{"formula": "Fe2CoPt", "sg": "Immm", "case": "(010) surface, 8.5 Å thick layer", "xc": "r2SCAN", "density of states N(E) averaged over approximately E_F ± 0.2 eV [states/eV per atom]": 0.699, "spin polarisation in the vicinity of the Fermi level [%]": -63.52, "maximum local spin moment [μB]": 3.195}
{"formula": "Pt2Mo-type VNi2", "sg": "Immm", "case": "(001) surface, 7.5 Å film", "xc": "WC", "density of states N(E) averaged over approximately E_F ± 0.2 eV [states/eV per atom]": 1.409}
{"formula": "CoFe", "case": "(110) film, about 10 Å thick", "xc": "PBE", "density of states N(E) averaged over approximately E_F ± 0.2 eV [states/eV per atom]": 0.657, "spin polarisation in the vicinity of the Fermi level [%]": -55.18, "maximum local spin moment [μB]": 2.848}
{"formula": "RhCo4", "sg": "I4/m", "case": "(110) surface, 7.9 Å film", "xc": "r2SCAN", "density of states N(E) averaged over approximately E_F ± 0.2 eV [states/eV per atom]": 0.839, "spin polarisation in the vicinity of the Fermi level [%]": -64.63, "maximum local spin moment [μB]": 2.161}
{"formula": "ordered In0.5Ga0.5Bi", "sg": "P-4m2", "case": "(001) surface, 4.7 Å thick layer", "xc": "PBEsol", "remark": "doubtful: the k-mesh, or the interpolation on it, may be too coarse", "density of states N(E) averaged over approximately E_F ± 0.2 eV [states/eV per atom]": 0.247}
{"formula": "B2 RhAl", "sg": "Pm-3m", "case": "(110) surface, 8.5 Å film", "xc": "PBE", "density of states N(E) averaged over approximately E_F ± 0.2 eV [states/eV per atom]": 0.427}
{"formula": "MoReS2Te2", "sg": "Cm", "xc": "PBE+D3(BJ)", "density of states N(E) averaged over approximately E_F ± 0.2 eV [states/eV per atom]": 0.440}
{"formula": "ordered PtIn1.5Al0.5", "sg": "Cmmm", "case": "(010) surface, 18.8 Å thick layer", "xc": "PBEsol", "density of states N(E) averaged over approximately E_F ± 0.2 eV [states/eV per atom]": 0.431}
{"formula": "B33 ZrNi", "sg": "Cmcm", "case": "(001) surface, 10.0 Å film", "xc": "PBE", "density of states N(E) averaged over approximately E_F ± 0.2 eV [states/eV per atom]": 0.899}
{"formula": "ZrGa2-type TiAl2", "case": "(010) surface, 6.0 Å thick layer", "xc": "PBE", "density of states N(E) averaged over approximately E_F ± 0.2 eV [states/eV per atom]": 0.413}
{"formula": "Y2Sc2Si3", "sg": "P-6m2", "xc": "r2SCAN", "remark": "doubtful", "density of states N(E) averaged over approximately E_F ± 0.2 eV [states/eV per atom]": 0.375}
{"formula": "ordered W0.5Mo0.5N", "sg": "P3m1", "case": "(11-20) surface, 8.7 Å thick layer", "xc": "PBE", "density of states N(E) averaged over approximately E_F ± 0.2 eV [states/eV per atom]": 0.544}